amorphous SiO2 terminated with 2.1 OSiMe3 and 2.1 OH per nm², C atom (in C11H20O2; bonded to O and 2 C, and to C of the surface) of reacted 2,2,6,6-tetramethyl-3,5-heptanedione (enol) (turned into C12H23O2 (with CH3 from the slab, on Si)), coverage 0.69 per nm² by HSE06 ΔSCF on r²SCAN+rVV10 geometries (remark: its lab check passed, but had no case like this; one small patch, and a learned potential made the glass; the surface is metastable, as it has a lower form; other products may be lower) => C 1s binding energy (referenced to the vacuum level of the adsorbate-free surface, calibrated to one measured line) 291.21 eV
β-Si3N4 (0001) with surface densities of 6.0 nm⁻² for OH and 6.0 nm⁻² for NH, C atom (bonded to 2 H, C and Al; C-C 1.54 Å, C-Al 1.97 Å; one of 2 alike) of intact adsorbed AlEt3, coverage 0.67 per nm² by HSE06 ΔSCF on r²SCAN+rVV10 geometries (remark: its lab check passed, but had no case like this; the surface is metastable, as it has a lower form) => C 1s binding energy (referenced to the vacuum level of the adsorbate-free surface, calibrated to one measured line) 288.21 eV
bare Ir(111), C atom (in CO; bonded to O, and to Ir of the surface) of the adsorbed product of the step Ni(CO)4 → Ni(CO)3* + CO*, coverage 0.98 per nm² by r²SCAN ΔSCF on r²SCAN+rVV10 geometries (remark: its lab check passed, but had no case like this; the product may have lower forms) => C 1s binding energy (referenced to the Fermi level, calibrated to one measured line) 286.11 eV
hydroxylated (0001) surface of α-Al2O3 with OH coverages of 5.1 nm⁻² (terminal) and 5.1 nm⁻² (bridging), C atom (bonded to 3 H and C) of intact adsorbed EtOH, coverage 0.73 per nm² by r²SCAN ΔSCF on r²SCAN+rVV10 geometries (remark: a bond of the surface opens) => C 1s binding energy (referenced to the vacuum level of the adsorbate-free surface, calibrated to one measured line) 291.36 eV
fluorinated wurtzite ZnO(10-10), with 11.9 F per nm², C atom (in C2H6In; bonded to 3 H and In; C-In 2.15 Å) of reacted InMe3 (split into C2H6In (on F and O) and CH3 (on Zn)), coverage 0.75 per nm² by HSE06 ΔSCF on r²SCAN+rVV10 geometries (remark: its lab check passed, but had no case like this; the surface is metastable, as it has a lower form; other products may be lower) => C 1s binding energy (referenced to the vacuum level of the adsorbate-free surface, calibrated to one measured line) 290.26 eV
pristine Pt(111), C atom (in C2H5Zn; bonded to 2 H, C and Zn) of the adsorbed product of the step ZnEt2 → ZnEt* + Et*, coverage 0.94 per nm² by RPBE ΔSCF on r²SCAN+rVV10 geometries (remark: its lab check passed, but had no case like this; the program warned about the relaxation's electronic state; the product may have lower forms) => C 1s binding energy (referenced to the Fermi level, calibrated to one measured line) 282.83 eV
fluorinated monoclinic HfO2(-111), with 18.3 F per nm², C atom (bonded to 3 H and C; C-C 1.53 Å; one of 3 alike) of intact adsorbed Hf(NEtMe)4, coverage 0.76 per nm² by HSE06 ΔSCF on r²SCAN+rVV10 geometries (remark: its lab check passed, but had no case like this; the surface is metastable, as it has a lower form; a bond of the surface opens) => C 1s binding energy (referenced to the vacuum level of the adsorbate-free surface, calibrated to one measured line) 290.99 eV
pristine Cu(111), C atom (bonded to 3 H and C; one of 6 alike) of intact adsorbed SiH2(NHtBu)2, coverage 0.67 per nm² by r²SCAN ΔSCF on r²SCAN+rVV10 geometries (remark: its lab check passed, but had no case like this; the hole is probably overscreened in this small cell; a charge-transfer final state, so the main line may lie higher) => C 1s binding energy (referenced to the Fermi level, calibrated to one measured line) 285.42 eV
bare, unpassivated (10-10) AlN, C atom (in C4F3; bonded to 2 C, and to N of the surface) of reacted hexafluorobutadiene (split into 3 × F (on Al) and C4F3 (on Al and N)), coverage 1.08 per nm² by HSE06 ΔSCF on r²SCAN+rVV10 geometries (remark: its lab check passed, but had no case like this; other products may be lower; less sure, as electrons probably drifted into a level that the hole pulls down) => C 1s binding energy (referenced to the vacuum level of the adsorbate-free surface, calibrated to one measured line) 291.63 eV
bare Ru(0001), C atom (in CO; bonded to O, and to Ru of the surface) of the adsorbed product of the step W(CO)6 → W(CO)5* + CO*, coverage 0.99 per nm² by PBEsol ΔSCF on r²SCAN+rVV10 geometries (remark: its lab check passed, but had no case like this; the product may have lower forms) => C 1s binding energy (referenced to the Fermi level, calibrated to one measured line) 285.63 eV